- MgGa2S4 (space group P-42m): SOGGA electron effective mass m* 0.23 m_e
- Ba3SrHf2Se6S2 (space group C2): r²SCAN electron effective mass m* 1.19 m_e
- ZrSi2C3 (space group P3m1): optB88-vdW (remark: doubtful) electron effective mass m* 0.62 m_e
- KGeF3 (space group P21/m): mBJ (remark: doubtful) electron effective mass m* 2.70 m_e
- NaCaScF6 (space group P3): GGA-PBEsol (remark: doubtful) electron effective mass m* 5.22 m_e
- BaSrCdMoO6 (space group F-43m): EV93 electron effective mass m* 2.13 m_e
- Al6NP4As (space group P3m1): OFR2 electron effective mass m* 0.23 m_e
- La2YLuO6 (space group P21/c): WC electron effective mass m* 1.70 m_e
- LiSr2AgO4 (space group P4/mmm): AM05 electron effective mass m* 1.07 m_e
- Al6P2As3Sb (space group P3m1): r²SCAN electron effective mass m* 0.39 m_e
- Lu2Ga2SiGe3O14 (space group C2/m): r²SCAN electron effective mass m* 0.33 m_e
- ordered Mg0.5Zn0.5Se (space group R3m): vdW-DF3-opt1 electron effective mass m* 0.12 m_e
- CsLiO (space group P4/nmm): AK13 (remark: doubtful) electron effective mass m* 0.63 m_e
- LiCd2InTe2Se2 (space group Fmm2): GGA-PBEsol electron effective mass m* 0.12 m_e
- Ti4NiPt3Ge4 (space group P-43m): DFT-LDA electron effective mass m* 1.25 m_e
- TlSe-type KInS2: r²SCAN electron effective mass m* 0.31 m_e
- Cs2Li4Br5Cl (space group I-42m): DFT-LDA electron effective mass m* 0.35 m_e
- wolframite-type GaTaO4: OFR2 electron effective mass m* 0.93 m_e
- ordered K0.5Na0.5InI0.5Br1.5 (space group Pm): r²SCAN (remark: doubtful) electron effective mass m* 0.42 m_e
- Cd2MgZn3Se6 (space group P1): MVS electron effective mass m* 0.18 m_e
- HIrSSe (space group R3m): r²SCAN electron effective mass m* 0.45 m_e
- Ca2InO3F (space group P4/nmm): GGA-PBEsol electron effective mass m* 0.38 m_e
- RbAgZnSe2 (space group Cmme): r²SCAN electron effective mass m* 0.27 m_e
- Li2BiAsO6 (space group C2): WC electron effective mass m* 0.48 m_e